An O atom (bonded to 1 H at 0.97 Å, 1 Ga at 1.81 Å and 1 Zn at 2.05 Å; bonded to the added H; 5.9 Å into the amorphous InGaZnO4 from the interface) at an O vacancy with added 2 H (charge +4; 5.5 Å into the amorphous InGaZnO4 from the interface) in a stack of amorphous HfO2 on amorphous InGaZnO4 was studied in r²SCAN ΔSCF on HSE06 geometries (remark: atoms' shifts narrowly missed their lab check; one small model of the interface; includes a wider rearrangement of the stack; atoms move off their sites; the passivant doesn't stay bonded at the defect), where its core-level O 1s binding-energy shift (relative to the same atom without the defect) equals 2.02 eV.
Within DFT-HSE06, Mo on Al's site in alpha-Al2O3 (R-3c) (net spin 1 μB at charge +2 and 2 μB at charge +1) (remark: such values missed their lab check) is found to have a relaxation energy (charge +2, from the geometry of charge +1) of 1.16 eV, a Huang Rhys factor (charge +2, from the geometry of charge +1) of 14, an effective phonon energy (charge +2, along the +2/+1 configuration coordinate) of 72 meV, a relaxation energy (charge +1, from the geometry of charge +2) of 1.21 eV, a Huang Rhys factor (charge +1, from the geometry of charge +2) of 15 and an effective phonon energy (charge +1, along the +2/+1 configuration coordinate) of 70 meV.
Within DFT-HSE06, a Hg dopant on a Si site (Hg(Si)) in zinc blende Si₀.₅Ge₀.₅ (F4̄3m) (an ordered alloy, charge 0, spin 1, about C3v symmetry, nucleus: Ge with 3 Si at 2.37 Å and 1 Hg at 2.49 Å, 4.23 Å from the atom with the most spin) (remark: the ground state is unsure; the isotropic part lacks core polarization) is found to have an isotropic ⁷³Ge hyperfine coupling a of 6.50 MHz and an axial ⁷³Ge hyperfine coupling b (A∥ = a + 2b) of 0.49 MHz.
A Zr dopant on an Al site complexed with a C dopant on a N site (Zr(Al)–C(N)) in wurtzite aluminum nitride (P6₃mc) (charge +1, spin 1/2, about C3v symmetry, nucleus: C with 3 Al at 1.97 Å and 1 Zr at 2.10 Å, part of the defect and with the most spin) was studied in DD-PBE0 on HSE06 geometries, where its isotropic ¹³C hyperfine coupling a equals 48.2 MHz, its axial ¹³C hyperfine coupling b (A∥ = a + 2b) equals 59.4 MHz and its net spin on the atom (in its Voronoi cell) equals 0.653 electrons.
Within binary-encounter-Bethe (BEB) theory on G0W0 levels//ωB97X-D3(BJ), gaseous Al(iBu)Cl2 (name: dichloro(isobutyl)aluminium) (remark: this method missed its lab check) is found to have a peak total electron-impact ionization cross section of 21.0 Å².
Within r²SCAN with semicore states, an O atom (bonded to 2 Ga and 2 Zn at 1.85 to 2.25 Å) in amorphous indium gallium zinc oxide with an atomic ratio of In:Ga:Zn = 1:3:6 (defect-free, quenched sample 8) (remark: such values missed their lab check; a learned potential made the glass) is found to have a quadrupole coupling C_Q of ¹⁷O of -2.42 MHz.
Within rev-vdW-DF2, the reaction Ir(CH2CHCHCH)(Cp)* → Ir(Cp)* + CH2CHCHCH* on Ir(100) is found to have a Ir-C distance in the transition state (breaking bond) of 2.84 Å, a magnitude of the transition state's imaginary frequency (rigid slab) of 57 cm-1, a net Bader charge on the adsorbate in the transition state of 0.10 e and a zero-point correction to the forward barrier of -0.04 eV.
An O atom (in C2F3O2; bonded to C, and to In of the surface; one of 2 alike) of the adsorbed product of the step OH* + CF3COOH → O2CCF3* + H2O on hydroxyl-terminated bixbyite In₂O₃(111) with 3.4 bridging OH groups per square nanometer (coverage 0.56 per nm²) was studied in r²SCAN ΔSCF on r²SCAN+rVV10 geometries (remark: not checked against measurements; the product may have lower forms), where its core-level O 1s binding-energy shift (relative to O bonded to C in gaseous CF3COOH) equals -2.75 eV, its initial-state part of the O 1s shift (relative to O bonded to C in gaseous CF3COOH) equals -0.92 eV and its final-state (screening) part of the O 1s shift (relative to O bonded to C in gaseous CF3COOH) equals -1.83 eV.
Within PW6B95-D3(BJ)//ωB97X-D3(BJ), the gas-phase protolysis SiH(N(CH3)2)3 + HBr → SiHBr(N(CH3)2)2 + HN(CH3)2 (remark: the same calculation in ωB97M-V missed its lab check on activation energies) is found to have a transition-state enthalpy at 298 K (relative to the separated reactants, singlet path, step 2 of 2) of -23.2 kJ/mol.
Within LAK on r²SCAN geometries, a Zn atom (bonded to 4 O; 2.53 Å from the defect) at an O vacancy (charge +2; the missing O was bonded to 1 In and 3 Zn; nearest metals Zn at 1.7 Å, Zn at 1.9 Å, Zn at 2.5 Å, In at 2.7 Å and Zn at 3.3 Å) in amorphous indium-zinc oxide (1:5 In:Zn) (remark: such values missed their lab check; a learned potential made the glass; includes a lasting rearrangement of the glass) is found to have a quadrupole coupling C_Q of ⁶⁷Zn of 13.7 MHz.
Within rev-vdW-DF2, the reaction Mo(cyclo[C(CH2)CHCHCHCHCH])(PhMe)* → Mo(PhMe)* + cyclo[C(CH2)CHCHCHCHCH]* on Mo(110) is found to have a magnitude of the transition state's imaginary frequency (rigid slab) of 110 cm-1, a net Bader charge on the adsorbate in the transition state of -2.37 e and a zero-point correction to the forward barrier of 0.00 eV.
Within DD-r²SCAN, a Co dopant on a Si site (Co(Si)) in 3C-silicon carbide (net spin 4 μB at charge -1 and 3 μB at charge -2) (remark: the spin is unsure) is found to have a transition level above valence band (-1/-2) of 2.12 eV and a transition level below conduction band (-1/-2) of 0.49 eV.